Simulation summary

N_O with added H near the a-HfO₂/a-In₃GaZn₂O₈ interface, depth in a-In₃GaZn₂O₈ = 6.4 Å, relative to interface 1
functional: HISS
remark: one site in one model; a metastable level in HSE06; the glass itself may hold the carrier; the passivant doesn't stay bonded at the defect; includes a wider rearrangement of the stack; the same calculation in HSE06 missed its lab check
E_t − E_v (+3/+2), a-In₃GaZn₂O₈: 2.53 eV
E_t − E_v (+2/+1), a-In₃GaZn₂O₈: 2.39 eV

oxygen vacancy with 2 incorporated hydrogen atoms near the interface of amorphous Al₂O₃ on amorphous In₃GaZn₂O₈, depth in a-Al₂O₃ = 0.4 Å, relative to interface 2
functional: r2SCAN
remark: one site in one model; the passivant doesn't stay bonded at the defect; the defect moves or rebonds away from this site; includes a wider rearrangement of the stack; its depth differs with its charge; the same calculation in HSE06 missed its lab check
E_t − E_v (+4/+2), a-In₃GaZn₂O₈: 1.15 eV